{"formula": "bare W(110)", "case": "one impact of a neutral 25 eV Ne atom, incident along the normal, aimed at a point 0.1 Å from the highest W atom, on a line that passes 0.10 Å from W at the top and 1.48 Å from W 2.1 Å below the top, slab at 0 K, depths below the host's highest atom, negative above it", "xc": "r2SCAN molecular dynamics", "remark": "one trajectory, not a mean", "depth of the projectile (at 27.3 fs) [Å]": -2.05, "depth of the projectile (at 32.4 fs) [Å]": -2.69, "depth of the projectile (at 37.4 fs) [Å]": -3.34}
{"formula": "clean Ru(0001)", "case": "ordered monolayer of the phosphonic acid C12H27O3P (R-PO(OH)2 → RPO3H* + ½ H2, R = dodecyl), 3.17 molecules per nm², 1 per cell", "xc": "optB88-vdW on rev-vdW-DF2 geometries", "remark": "not checked against measurements", "reaction energy per molecule (from the uncoated surface and the gas, negative if favourable) [eV]": -3.33}
{"formula": "wurtzite gallium nitride", "sg": "P63mc", "case": "Rh interstitial, charge +1, spin 1, about C3v symmetry, nucleus: Ga with 4 N at 1.92 to 2.02 Å and 1 Rh at 2.60 Å, 2.6 Å from the atom with the most spin, mean of 3 alike", "xc": "DFT-HSE06", "quadrupole coupling eQVzz/h of ⁶⁹Ga [MHz]": -18.3, "field-gradient asymmetry η": 0.66, "net spin on the atom (in its Voronoi cell) [electrons]": -0.004, "net s spin on the atom (in its PAW sphere) [electrons]": -0.001, "net p spin on the atom (in its PAW sphere) [electrons]": -0.001}
{"formula": "gaseous SiH2(NEt2)", "case": "name: (diethylamido)dihydridosilicon", "xc": "binary-encounter-Bethe (BEB) theory on G0W0 levels//ωB97X-D3(BJ)", "remark": "not checked against measurements", "electron energy at the peak of the ionization cross section [eV]": 70}
{"formula": "clean Rh(111)", "case": "band of the skeletal bend at CH bonded to two C and Rh (mixed with the antisymmetric Rh-C stretch of CH bonded to two C and Rh; Rh-C stretch of CH bonded to two C and Rh; the 3rd highest in wavenumber of 3 such; one mode per cell) at the reacting site before the step C5H5* + H* → CpH (earlier: CpH dissociates at a bond to H), 1.0 nm² cell", "xc": "rev-vdW-DF2", "remark": "such values missed their lab check in r2SCAN+rVV10", "harmonic wavenumber [cm-1]": 387}
{"formula": "regular Si-O bond near the Si4O5N2/Si(001) interface", "case": "1.3 Å into the Si from interface 2, total charge 0, reaction: Si-O + H2 → Si-H + H-O", "xc": "DFT-HSE06", "remark": "one path at one site in one model; not checked against measurements", "forward barrier [eV]": 1.19, "reverse barrier [eV]": 1.14, "reaction energy (final less initial state) [eV]": 0.05}
{"formula": "Si-O cleavage by aqueous HO2⁻ (O-O bond preserved) in a Si(OH)F2-OSi(OH)3 cluster representing SiO2", "case": "3 further explicit waters, etchant at 1 mol/L, associative path", "xc": "ωB97M-V/C-PCM//B3LYP-D4", "remark": "this method missed its lab check; in ωB97M-V/SMD it lies below a neighboring minimum, so is no barrier from that side", "Gibbs energy of the fourth transition state relative to the separated reactants (Si-O breaks, 25 °C) [kJ/mol]": -9.5}
{"formula": "amorphous In-Ga-Zn oxide (In:Ga:Zn = 2:2:1)", "case": "O atom (of a hydroxyl; neighbours Zn at 2.02 Å (which has 4 O), In at 2.12 Å (5 O); H at 0.978 Å; 0.98 Å from the defect) at interstitial H (charge +1; as a hydroxyl; nearest metals Zn at 2.4 Å, In at 2.4 Å, Zn at 2.6 Å, Ga at 2.7 Å and Zn at 2.9 Å), 1 eV broadening, energy scale calibrated to ZnO's measured peak", "xc": "r2SCAN with a full core hole", "remark": "such values missed their lab check; a learned potential made the glass", "onset of the O K-edge absorption (where the cross-section reaches 0.25 Mb) [eV]": 533.04, "centroid of the O K-edge absorption (over 528 to 548 eV) [eV]": 539.13, "peak energy of the O K-edge absorption (1st of 2 peaks) [eV]": 537.2, "peak energy of the O K-edge absorption (2nd of 2 peaks) [eV]": 545.0}
{"formula": "alpha-alumina", "case": "Na-for-Al substitution, net spin 2 μB at charge 0 and 1 μB at charge -1", "xc": "HISS", "remark": "such values missed their lab check", "emission width at 0 K (electron capture at charge 0) [eV]": 0.83}
{"formula": "interstitial Ni inside the layer in free-standing monolayer 1T-SnS2", "xc": "DFT-HSE06", "remark": "the same atoms are lower as another defect; such sites, shapes and spins missed their lab check", "net spin moment (charge +2) [μB]": 2, "Bader charge of the Ni atom (charge +2) [e]": 0.87}
{"formula": "clean (110) surface of InAs", "case": "reaction NH3(g) → NH2* + H* (dissociative adsorption; NH2 goes to the In atom and H to the As atom) at two bonded surface atoms (bare In and bare As), 1.57 nm² cell", "xc": "r2SCAN+rVV10", "Bader charge of the reacting As atom at the transition state [e]": -0.53, "Bader charge of the reacting In atom at the transition state [e]": 1.02, "Bader charge of the reacting N atom at the transition state [e]": -1.23, "Bader charge of the reacting H atom at the transition state [e]": 0.04}
{"formula": "amorphous phase of In-Ga-Zn-O with 5:1:3 cation stoichiometry", "case": "O atom (bonded to 2 In and 2 Zn; 2.80 Å from the defect) at an O vacancy (charge 0; the missing O was bonded to 2 In, 1 Ga and 1 Zn; nearest metals In at 1.7 Å, In at 1.9 Å, Zn at 2.6 Å, Ga at 3.2 Å and Ga at 3.3 Å)", "xc": "HSE06 on r2SCAN geometries", "remark": "such values missed their lab check; a learned potential made the glass", "quadrupole coupling C_Q of ¹⁷O [MHz]": 3.04}
{"formula": "gaseous Zr(C8H13O3)4 (C8H13O3 has SMILES CC([O-])=CC(=O)OC(C)(C)C)", "case": "from the crystal with space group I41/a, 2 formula units per primitive cell", "xc": "rev-vdW-DF2", "lowest harmonic wavenumber [cm-1]": 9}
{"formula": "zinc-blende SiGe", "sg": "F-43m", "case": "Re on Si's site, an ordered alloy, in its lowest form at each charge", "xc": "DFT-HSE06", "remark": "not checked against measurements", "transition level above valence band (+1/0) [eV]": 0.04, "pressure coefficient of the transition level's height above the valence band (+1/0) [meV/GPa]": -9, "pressure coefficient of the transition level's depth below the conduction band (+1/0) [meV/GPa]": -8}
{"formula": "β-Si3N4(0001) (6.0 NH2/nm², 6.0 NH/nm²)", "case": "N atom (in H8NSi3; bonded to 3 Si) of the adsorbed product of the step N-H* + SiH3(NSi2H6) → N-SiH2(NSi2H6)* + H2, coverage 0.67 per nm²", "xc": "HSE06 ΔSCF on r2SCAN+rVV10 geometries", "remark": "its lab check passed, but had no case like this; the product may have lower forms", "core-level N 1s binding energy (from the vacuum level of the adsorbate-free surface, calibrated to one measured line) [eV]": 402.27, "core-level N 1s binding-energy shift (relative to the substrate's own line) [eV]": 1.83}
{"formula": "a shorted capacitor of polar (Pca21) HfO2 (111) between Ru(0001) electrodes", "case": "6 cation planes thick, hcp Ru strained to fit the film, abrupt single-domain model, polarization counted from cubic fluorite, with 1/2 O added and 1/2 H added for each outermost cation at its top interface", "xc": "PBEsol on r2SCAN+rVV10 geometries", "remark": "not checked against measurements; such voltages were far off in lab checks, mostly with the wrong sign", "built-in voltage (top electron barrier minus bottom, at zero displacement field) [V]": 0.18}
{"formula": "amorphous SiO2 with 4.1 OH per nm²", "case": "reaction O-H* + O-POCl2* → (O)2POCl* + HCl (later ligand exchange; following O-H* + POCl3 → O-POCl2* + HCl; the grafted P is bonded to one O of the surface), 1.45 nm² cell", "xc": "r2SCAN+rVV10", "remark": "one patch of a glass that a learned potential made", "length of the new P-O bond in the product [Å]": 1.59, "length of the new H-O bond in the product [Å]": 0.96}
{"formula": "La on Hf's site near the interface of monoclinic HfO2(001) on amorphous SiO2", "case": "0.9 Å into the monoclinic HfO2 from interface 2, at a site bonded to 7 O", "xc": "DFT-HSE06", "remark": "one site in one model; a metastable level; this method missed its lab check", "transition level above valence band of monoclinic HfO2 (0/-1) [eV]": 1.46, "transition level below conduction band of monoclinic HfO2 (0/-1) [eV]": 4.22, "transition level above valence band of amorphous SiO2 (0/-1) [eV]": 2.07, "transition level below conduction band of amorphous SiO2 (0/-1) [eV]": 5.40}
{"formula": "TiN(001)/m-ZrO2(010)/TiN(001) stack with 5.5 extra O atoms per nm²", "case": "Ti atom (bonded to 2 O at 1.92 to 2.06 Å, 4 N at 2.01 to 2.64 Å and 1 C at 2.08 Å; bonded to the added C; 0.4 Å outside the electrode's outer plane) at C on N's site (in the electrode's outer plane) in a stack", "xc": "LAK ΔSCF on r2SCAN geometries", "remark": "atoms' shifts narrowly missed their lab check; one small model of the interface", "core-level Ti 2p3/2 binding energy (from the Fermi level, calibrated to one measured line) [eV]": 456.21, "core-level Ti 2p binding-energy shift (relative to the mean line inside the electrode without the defect) [eV]": 1.30}
{"formula": "bare Pt(111)", "case": "ordered monolayer of the carboxylic acid C3H6O2 (R-COOH → RCOO* + ½ H2, R = ethyl)", "xc": "BEEF-vdW on rev-vdW-DF2 geometries", "remark": "this kind of calculation missed its lab check", "packing density with the lowest energy per molecule (out of 3.75, 4.28 and 5) [molecules/nm²]": 4.28}
{"formula": "an S vacancy with added 2 H near the interface of amorphous SiO2 on monolayer MoS2", "case": "1.5 Å into the monolayer MoS2 from interface 1", "xc": "HSE06+D3(BJ)", "remark": "one site in one model; this method missed its lab check", "isotropic Mo-95 hyperfine coupling of the atom with the most spin (charge state +1) [MHz]": 52.7}
{"formula": "reactant complex of the gas-phase protolysis Ru(MeCp)2 + HCOOH → Ru(HCOO)(MeCp) + MeCpH", "case": "singlet; MeCpH: 1-methylcyclopentadiene", "xc": "ωB97X-D3(BJ)", "H-C distance (bond that the reaction forms) [Å]": 2.55, "H-C Mayer bond order (bond that the reaction forms)": 0.00}
{"formula": "cubic gallium phosphide", "case": "missing Ga atom neighboring a N-for-P substitution, charge -1, spin 1, about C3v symmetry, nucleus: Ga with 4 P at 2.36 to 2.37 Å, 4.64 Å from the atom with the most spin, mean of 3 alike", "xc": "r2SCAN on HSE06 geometries", "remark": "the isotropic part lacks core polarization; in a test radical the isotropic part was over 25% off the all-electron value", "isotropic ⁶⁹Ga hyperfine coupling a [MHz]": -5.45, "axial ⁶⁹Ga hyperfine coupling b (A∥ = a + 2b) [MHz]": -0.19}
{"formula": "bixbyite In2O3", "sg": "Ia-3", "case": "Zn on In's site next to Zn on In's site, charge -1, spin 1/2, on the In site with 6 O at a mean 2.18 Å and the In site with 6 O at a mean 2.19 Å, about C1 symmetry, nucleus: In with 6 O at 2.13 to 2.25 Å, 2.25 Å from the atom with the most spin", "xc": "PBEsol on HSE06 geometries", "remark": "this charge is never the stable one; the isotropic part lacks core polarization", "isotropic ¹¹⁵In hyperfine coupling a [MHz]": -79.6, "axial ¹¹⁵In hyperfine coupling b (A∥ = a + 2b) [MHz]": 0.50}
{"formula": "clean Mo(110)", "case": "band of the antisymmetric C-H stretch of CH3 bonded to three Mo (the higher in wavenumber of 2 such; one mode per cell) at the reacting site before the step Me* + H* → CH4 (earlier: CH4 dissociates at a bond to H), 1.1 nm² cell", "xc": "r2SCAN+rVV10", "mean length of the stretching bonds [Å]": 1.111, "Cartesian force constant between the bond's two atoms (along the bond) [eV/Å²]": 26.0}
{"formula": "amorphous InGaZnO4 with 6.9 OH per nm²", "case": "band of the Ga-O stretch of OH bonded to Ga (the lower in wavenumber of 2 such; one mode per cell) at the reacting site before the step O-H* + Si(OEt)4 → O-Si(OEt)3* + EtOH, 1.2 nm² cell", "xc": "DFT-PBEsol", "remark": "not checked against measurements; one small patch, and a learned potential made the glass; rough, from few k-points", "infrared intensity (per cell, summed over both in-plane directions) [km/mol]": 1.5}
{"formula": "ruthenium aluminide", "sg": "Pm-3m", "case": "vacancy-mediated migration of Cr, on Ru's site, paired with a vacancy of Ru, rich limits set by the pure elements or spontaneous vacancies, ignoring other compounds", "xc": "DFT-r2SCAN", "remark": "this method missed its lab check; an upper bound; diffusion in real samples may be far faster", "activation energy of diffusion with equilibrium vacancies (Ru-rich) [eV]": 3.88, "activation energy of diffusion with equilibrium vacancies (Al-rich) [eV]": 2.46}
{"formula": "amorphous GeSe2 network", "case": "one HF molecule, at one cell's bottleneck, centred 2.47 Å from the nearest atom of the undisturbed glass, closest contact H to Se 2.36 Å", "xc": "transition-state theory on r2SCAN+rVV10", "remark": "not checked against measurements; a learned potential made the glass; may hold only below about 10^4 Pa; what the saddle joins is unconfirmed; the top is approximate, as no saddle converged; uncertain by an order of magnitude or more; a real film may be far more permeable", "log10 of the permeability in mol/(m s Pa) (that cell's, dilute gas, 25 °C)": -14.2}
{"formula": "bilayer of H-WSeTe (Se-W-Te from the bottom) midway between AbA BcB and AbA CaC stacking", "case": "sites lettered from the bottom, anions in capitals", "xc": "rev-vdW-DF2", "remark": "not checked against measurements", "electrostatic potential step (vacuum above minus below) [mV]": 1256.2}
{"formula": "amorphous phase of In-Ga-Zn-O with 4:1:1 cation stoichiometry", "case": "O atom (neighbours Ga at 1.90 Å (which has 5 O), Zn at 2.05 Å (4 O), Zn at 2.06 Å (4 O), In at 2.16 Å (7 O)), defect-free, quenched sample 6, 1 eV broadening, energy scale calibrated to ZnO's measured peak", "xc": "LAK with a full core hole on r2SCAN geometries", "remark": "not checked against measurements; a learned potential made the glass", "peak cross-section of the O K-edge absorption (1st of 5 peaks) [Mb]": 1.03, "peak cross-section of the O K-edge absorption (2nd of 5 peaks) [Mb]": 0.91, "peak cross-section of the O K-edge absorption (3rd of 5 peaks) [Mb]": 0.68, "peak cross-section of the O K-edge absorption (4th of 5 peaks) [Mb]": 0.55, "peak cross-section of the O K-edge absorption (5th of 5 peaks) [Mb]": 0.42}
{"formula": "reactant complex of the gas-phase reaction MoCp2 + SiH3NHSiH3 → MoH(N(SiH3)2)Cp2", "case": "triplet; second reactant: a molecular model of an imide bridge; surface modeled: silicon nitride", "xc": "r2SCAN-D4//ωB97X-D3(BJ)", "remark": "not checked against measurements", "enthalpy at 298 K relative to the separated reactants [kJ/mol]": -26.2}
{"formula": "H-terminated Ge(110) (one H per top Ge atom) with 8.8 H per nm² additionally adsorbed", "case": "1.36 nm² cell", "xc": "r2SCAN+rVV10", "remark": "a rebuilt layer, which a real surface needn't reach", "mean Bader charge before the modification (surface Ge bonded to 1 H of the added atoms) [e]": 0.10, "mean Bader charge after the modification (surface Ge bonded to 1 H of the added atoms) [e]": 0.41, "mean length of the intact back bonds to Ge before the modification (surface Ge bonded to 1 H of the added atoms) [Å]": 2.443, "mean length of the intact back bonds to Ge after the modification (surface Ge bonded to 1 H of the added atoms) [Å]": 2.423}